crystal & space group & system & functional & result \\
\hline
Ag3Cu3Sn2 & R3m & at 3 GPa & DFT-r2SCAN & lattice constant a 4.495 Å; lattice constant c 22.08 Å; density 9.693 g/cm³; mean distance to the nearest neighbour 2.701 Å; shortest distance from Ag to its first shell of neighbours 2.651 Å; longest distance from Ag to its first shell of neighbours 3.304 Å \\
tetragonal MgPd6Ga & P4/mmm & - & DFT-r2SCAN & formation energy -0.46 eV per atom \\
tetragonal Ta5W4Ru & P4/mmm & - & PBEsol+DMFT & largest lasting moment of a d shell in the paramagnet 0.025 μB; largest instantaneous moment of a d shell 1.496 μB; mass enhancement of the quasiparticles 1.013 \\
monoclinic TlKIn2O2 & Cm & external pressure of 8 GPa & DFT-HSE06 & density of states within about 0.2 eV of the Fermi level 0.059 states/eV per atom \\